DFT (PBEsol) run on Zr5AgSb3 [P63/mcm, hexagonal] finished: density of states within about 0.4 eV of the Fermi level = 0.658 states/eV per atom
DFT-LDA run on TaWS3Se [P3m1, trigonal], P at the S position (P_S) (site 1 of 3), doped with 8.33% phosphorus finished: density of states within about 0.4 eV of the Fermi level = 0.448 states/eV per atom
SCAN run on VWN2 [P-6m2, hexagonal], O at the N position (O_N), doped with 5.56% oxygen finished: density of states within about 0.4 eV of the Fermi level = 0.501 states/eV per atom
DFT (PBE) run on InGaAsSb [R3m] finished: density of states within about 0.4 eV of the Fermi level = 0.124 states/eV per atom